First-principles data

Calculations on Ni5U in F-43m, cubic with r2SCAN yield a uranium 6d occupation number per atom of 3.8, an occupied U 6d band centre relative to EF of -3.41 eV, a uranium 5f occupation number per atom of 2.8, an occupied U 5f band centre relative to EF of -1.60 eV, a nickel 3d occupation number per atom of 8.8 and an occupied Ni 3d band centre relative to EF of -2.19 eV. Calculations on AlZnTm in P6_3/mmc, hexagonal with r2SCAN yield a thulium 5d occupation number per atom of 2.4, an occupied Tm 5d band centre relative to EF of -2.09 eV, a zinc 3d occupation number per atom of 9.9, an occupied Zn 3d band centre relative to EF of -7.39 eV, an aluminum 3p occupation number per atom of 2.8 and an occupied Al 3p band centre relative to EF of -2.27 eV. Calculations on Ti3La2O9 in P6_3/m, hexagonal with r2SCAN yield a lanthanum 5d occupation number per atom of 1.1, a centre of gravity of the occupied La 5d states with respect to the top of the valence band of -2.22 eV, a lanthanum 4f occupation number per atom of 0.2, a centre of gravity of the occupied La 4f states with respect to the top of the valence band of -1.29 eV, a titanium 3d occupation number per atom of 2.1 and a centre of gravity of the occupied Ti 3d states with respect to the top of the valence band of -2.53 eV. Calculations on Bi2Pd3Sb2 in C2/m, monoclinic with r2SCAN yield a palladium 4d occupation number per atom of 9.3, an occupied Pd 4d band centre relative to EF of -3.26 eV, a bismuth 6s occupation number per atom of 1.9, an occupied Bi 6s band centre relative to EF of -10.90 eV, a bismuth 6p occupation number per atom of 3.0 and an occupied Bi 6p band centre relative to EF of -3.17 eV. With r2SCAN, we obtain for AlCuAsO in P4/nmm, tetragonal a copper 3d occupation number per atom of 9.7, an occupied Cu 3d band centre relative to EF of -3.31 eV, an aluminum 3p occupation number per atom of 0.9, an occupied Al 3p band centre relative to EF of -6.17 eV, an arsenic 4s occupation number per atom of 1.7 and an occupied As 4s band centre relative to EF of -10.89 eV. With r²SCAN+rVV10, we obtain for Cr2Mn3Te8 in P-3m1, trigonal a manganese 3d occupation number per atom of 5.5, an occupied Mn 3d band centre relative to EF of -3.50 eV, a chromium 3d occupation number per atom of 4.9, an occupied Cr 3d band centre relative to EF of -2.22 eV, a tellurium 5s occupation number per atom of 1.9 and an occupied Te 5s band centre relative to EF of -11.31 eV. Calculations on Ga2Pd4MnCr in P4/mmm, tetragonal with r2SCAN yield a gallium 4s occupation number per atom of 1.2, an occupied Ga 4s band centre relative to EF of -7.34 eV, a gallium 4p occupation number per atom of 2.4 and an occupied Ga 4p band centre relative to EF of -3.94 eV. Calculations on Au2BaGeSe2S2 in C2, monoclinic with r²SCAN+rVV10 yield a germanium 4p occupation number per atom of 2.2, a selenium 4p occupation number per atom of 4.7, a centre of gravity of the occupied Se 4p states with respect to the top of the valence band of -3.30 eV, a sulfur 3p occupation number per atom of 4.8 and a centre of gravity of the occupied S 3p states with respect to the top of the valence band of -3.69 eV.